formula; case; functional; remark; V_O filling energy per ½F2 (charge 0 vacant, +1 occupied, εF at the CBM, negative if energy is released) [eV]; V_O filling energy per ½F2 (charge +2 vacant, +1 occupied, εF at the CBM, negative if energy is released) [eV]
fluorine-on-oxygen substitutional defect in InGaZnO4 (amorphous); fourfold oxygen site, bonds of 1.86 and 1.90 Å to Ga, 2.06 Å to Zn and 2.29 Å to In before defect formation; DD-PBE0; "a learned potential made the glass; not checked against measurements; one site in one model"; -4.18; -4.56